{"compound": "Pb4SSe2Te", "space_group": "Pm", "method": "DFT-r2SCAN", "remark": "doubtful: it includes the strain energy of another functional's geometry", "formation energy [eV/atom]": -0.60}
{"compound": "MnCuPtGa", "space_group": "F-43m", "method": "PET-OMat-S (machine-learned potential)", "formation energy [eV/atom]": -0.31}
{"compound": "YSc2Al2N5", "space_group": "R3m", "method": "DFT-PBEsol", "formation energy [eV/atom]": -1.62}
{"compound": "GdCo4Al", "space_group": "P6/mmm", "method": "PBE+U", "formation energy [eV/atom]": -0.26}
{"compound": "MgZn7O8", "space_group": "Pm", "method": "SCAN", "remark": "doubtful: it includes the strain energy of another functional's geometry", "formation energy [eV/atom]": -1.82}
{"compound": "Co2Ni", "space_group": "P4/nmm", "method": "MACE-MPA-0 (machine-learned potential)", "formation energy [eV/atom]": 0.00}
{"compound": "Cs2Pt3S2Se2", "space_group": "Fmm2", "method": "DFT-PBE", "formation energy [eV/atom]": -0.72}
{"compound": "NiCuSnBi", "space_group": "Pmm2", "method": "DFT-PBE", "formation energy [eV/atom]": -0.04}